First-principles data

Compound  Space group  Method  DOS near E<sub>F</sub> (about ±0.2 eV) [states/eV per atom]
Ir<sub>3</sub>Mg<sub>2</sub>Zn<sub>3</sub>  Amm2, orthorhombic  r2SCAN  0.476